Relaxed structures from a DFT study of the gas-phase abstraction Ru(MeCp)2 + OH → Ru(cyclo[C(CH2)CHCHCHCH])(MeCp) + H2O

They can include metastable forms and fragments. Learned potentials proposed many of the starting structures.

The reactants' complex (12 C, 15 H, 1 O and 1 Ru atoms, doublet), relaxed in ωB97X-D3(BJ):
29
pbc="F F F"
Ru 0.623 0.053 -0.187
C -2.008 0.684 -2.05
H -1.811 -0.164 -2.722
H -2.71 0.35 -1.272
H -2.502 1.476 -2.638
C -0.734 1.189 -1.438
C -0.604 1.847 -0.171
H -1.422 2.051 0.52
C 0.77 2.219 0.01
H 1.182 2.755 0.864
C 1.494 1.796 -1.147
H 2.56 1.936 -1.322
C 0.569 1.165 -2.038
H 0.807 0.736 -3.012
C -1.405 -1.561 1.89
H -1.428 -0.755 2.636
H -1.514 -2.522 2.421
H -2.273 -1.443 1.224
C -0.125 -1.538 1.104
C 0.054 -2.032 -0.229
H -0.736 -2.434 -0.863
C 1.437 -1.91 -0.579
H 1.886 -2.202 -1.528
C 2.125 -1.34 0.537
H 3.192 -1.128 0.594
C 1.165 -1.113 1.574
H 1.383 -0.733 2.573
O -0.116 1.513 3.055
H 0.14 1.103 2.193
